Calculated properties

an isolated pair of neutral N and As atoms, lowest electronic state found, head-on collision, by centre-of-mass energy / scalar-relativistic LDA (remark: not checked against measurements) / internuclear separation at closest approach for E = 1 eV 1.239 Å / internuclear separation at closest approach for E = 3 eV 1.208 Å / internuclear separation at closest approach for E = 10 eV 1.128 Å / internuclear separation at closest approach for E = 30 eV 0.997 Å / internuclear separation at closest approach for E = 100 eV 0.793 Å / internuclear separation at closest approach for E = 300 eV 0.578 Å
extra Sr atom in organosilicate glass (SiCOH) with one methyl group to each Si, charge: +2, configurational average over supercells / HSE06 on r2SCAN geometries (remark: not checked against measurements; the glass is a bond-switching model; a saddle is unconfirmed) / diffusion barrier for 10 Å of travel starting at the global-minimum site 1.61 eV